DFT results

With SevenNet-0 (machine-learned potential), we obtain for W substituting for Ga in zinc-blende GaSb in F-43m (1 in 16) a substitution energy of 3.04 eV.

With BEEF-vdW, we obtain for the (100) surface plane of lead tin selenide Pb₃SnSe₄ in I4/mmm, #139 (12.1 Å film) (remark: doubtful: it includes the strain energy of another functional's geometry) a surface energy of 0.19 J/m2.

With PBEsol, we obtain for the (100) surface plane of yttrium iron fluoride YFeF₆ in C2/m, #12 (13.1 Å film) a magnetic moment of 0.62 μB/atom.

With PBEsol, we obtain for the intermetallic ThCd₂(10-11) surface in P6/mmm, #191 (10.6 Å film) (remark: doubtful) a density of states within about 0.2 eV of the Fermi level of 0.756 states/eV per atom.